First-principles data

r²SCAN run on LaLu3N2Se2F2 (Cm), (010) biaxial strain, ε = -1% finished: longest N bond length in the first coordination shell = 2.343 angstrom, strain perpendicular to the (010) plane = 0.565 %
r²SCAN run on Ca2N2F (C2/c), +1% biaxial strain in the (001) plane finished: longest N bond length in the first coordination shell = 1.329 angstrom, strain perpendicular to the (001) plane = -0.585 %
r²SCAN run on GaAl3N3As (Pm), -0.8% axial strain in the [100] direction finished: longest N bond length in the first coordination shell = 2.166 angstrom, average Poisson strain = 0.182 %
r²SCAN run on Mg2GaPN4 (Pmn2_1) finished: longest N bond length in the first coordination shell = 1.679 angstrom
HSE run on IrN2 (P21/c), -1.2% biaxial strain in the (010) plane finished: longest N bond length in the first coordination shell = 1.409 angstrom, strain perpendicular to the (010) plane = 0.344 %
r²SCAN run on Sc3AlN4 (C2/m), (001) biaxial strain, ε = +1.5% finished: longest N bond length in the first coordination shell = 2.287 angstrom, strain perpendicular to the (001) plane = -0.893 %
GGA-PBEsol run on Sc2AlN3 (Immm) finished: longest N bond length in the first coordination shell = 2.234 angstrom
r²SCAN run on Ba2N2H (C2/c), (001) biaxial strain, ε = +1% finished: longest N bond length in the first coordination shell = 1.280 angstrom, strain perpendicular to the (001) plane = -0.802 %
r²SCAN run on Sc2InN3 (Immm), (010) biaxial strain, ε = -0.8% finished: longest N bond length in the first coordination shell = 2.315 angstrom, strain perpendicular to the (010) plane = 0.615 %
r²SCAN run on Al3NPAs (Imm2), +1% axial strain in the [010] direction finished: longest N bond length in the first coordination shell = 2.041 angstrom, average Poisson strain = -0.306 %
r²SCAN run on MgZr3N (Pmmm), -2.4% axial strain in the [100] direction finished: longest N bond length in the first coordination shell = 2.233 angstrom, average Poisson strain = 0.439 %
r2SCAN+rVV10 run on AlB3N4 (Pm), -1% axial strain in the [001] direction finished: longest N bond length in the first coordination shell = 1.627 angstrom, average Poisson strain = 0.081 %
r²SCAN run on Al4NAs3 (Amm2), (001) biaxial strain, ε = +1% finished: longest N bond length in the first coordination shell = 2.195 angstrom, strain perpendicular to the (001) plane = -1.104 %
r2SCAN+rVV10 run on NiC2N2SeS (Cm), -1.5% axial strain in the [010] direction finished: longest N bond length in the first coordination shell = 1.166 angstrom, average Poisson strain = 0.364 %
r2SCAN+rVV10 run on BN (Fmm2), at 1 GPa finished: longest N bond length in the first coordination shell = 1.443 angstrom, ΔV/V = -2.328 %
HSE06+D3 run on CaN2Cl2 (C2/m), (001) biaxial strain, ε = +0.8% finished: longest N bond length in the first coordination shell = 1.102 angstrom, strain perpendicular to the (001) plane = -0.430 %
r²SCAN run on CdN6 (C2), +1.2% axial strain in the [100] direction finished: longest N bond length in the first coordination shell = 1.200 angstrom, average Poisson strain = -0.130 %
r²SCAN run on InAlN2 (Pmn2_1), +0.8% axial strain in the [010] direction finished: longest N bond length in the first coordination shell = 2.181 angstrom, average Poisson strain = -0.251 %
r²SCAN run on In2Ga2N3As (Pmm2) finished: longest N bond length in the first coordination shell = 2.186 angstrom
r²SCAN run on InAl3N4 (Pm), -1% biaxial strain in the (010) plane finished: longest N bond length in the first coordination shell = 2.148 angstrom, strain perpendicular to the (010) plane = 0.691 %
r²SCAN run on ScAl3N4 (Amm2) finished: longest N bond length in the first coordination shell = 2.062 angstrom
r²SCAN run on Sr2N2Cl (C2/c), (001) biaxial strain, ε = -1% finished: longest N bond length in the first coordination shell = 1.313 angstrom, strain perpendicular to the (001) plane = 0.672 %
r²SCAN run on In7N3As3Sb (Imm2) finished: longest N bond length in the first coordination shell = 2.282 angstrom
r²SCAN run on Ga2NSb (Pmc2_1), P = 6 GPa finished: longest N bond length in the first coordination shell = 2.037 angstrom, ΔV/V = -5.724 %